DFT results

formula  symmetry  case  method  result
tetragonal Ba2OsP2  I4/mmm  at 4 GPa  LDA  mean density of states in a window of roughly ±0.2 eV centred on EF 0.492 states/eV per atom; near-EF spin polarization -27.48 %; highest spin magnetic moment among all atomic sites 0.321 Bohr magnetons
monoclinic Ba3Sr3SnPb2Ge3  C2  -  SevenNet-0 (machine-learned potential)  volume 36 Å³ per atom